- AgRh8W3 (P1, No. 1), two dopants in close proximity: r²SCAN density of states within about 0.4 eV of the Fermi level 0.678 states/eV per atom, interaction energy of the pair (negative for attraction) -0.120 eV
- Ba6F2NO3 (C2/m, No. 12): r2SCAN+D3(BJ)-ATM calculated band gap 0.0 eV
- ClO2SbSr (Cmcm, No. 63): GGA-PBEsol elastic Debye temperature 297.4 K
- Ca8PdAu5Zn2 (Fmm2): r2SCAN+rVV10 volume 25 Å³/atom
- AgF6Pd (P-1, No. 2), oxygen substituting for fluorine (site 1 of 6), on 1 of 36 sublattice sites: HSE (remark: doubtful: it includes the strain energy of another functional's geometry) substitution energy 2.3 eV
- Ca4Al6O13 (tetracalcium trialuminate) (I-43m, No. 217), copper substituting for aluminum, on 1 of 12 sublattice sites: DFT-LDA (remark: doubtful: it includes the strain energy of another functional's geometry) substitution energy 7.3 eV
- AsIn3PSb (P-4m2, No. 115), neutral phosphorus antisite on the arsenic site, 24-atom cell, chemical potentials of the pure elements: MS-B86bl (remark: doubtful: it includes the strain energy of another functional's geometry) formation energy 0.1 eV
- ZrIrAs (P-62m): OFR2 (remark: doubtful: it includes the strain energy of another functional's geometry) formation energy -0.9 eV/atom
- Br6NiTc (P-31m, No. 162), neutral interstitial bromine, 24-site supercell: r2SCAN+rVV10 net spin moment of the cell 1.966 μB
- BeBr3Cs (Cmc21, No. 36), sulfur substituting for bromine (next to 2 Be), on 1 of 18 sublattice sites: GGA-PBEsol substitution energy 2.0 eV
- CuGeP3Si(010) (Cm, No. 8), 7.5-Å-thick slab: DFT-LDA electron affinity 5.3 eV
- AuInLaZn2(100) (I-4m2, No. 119), 4.4-Å-thick slab: HSE calculated band gap 0.0 eV
- Hf2NbS10Zr2 (P-3m1, No. 164), neutral sulfur antisite on the zirconium site, 45-site supercell: rVV10 density of states within about 0.4 eV of the Fermi level 0.231 states/eV per atom
- Cl6Cs2KMo (Fm-3m, No. 225): HSE density 3.135 g/cm³, mean distance to the nearest neighbour 2.789 Å, lattice constant a 10.91 Å, mean distance from Cl to its nearest neighbour 2.449 Å
- Ag2BeS4Si (I-4, No. 82), boron substituting for silicon, on 1 of 5 sublattice sites: r²SCAN calculated widest gap near the Fermi level 2.740 eV, calculated gap between filled and empty levels 0.000 eV
- Sc4RhPd2Ga (R-3m): MACE-MPA-0 (machine-learned potential) formation energy -0.9 eV/atom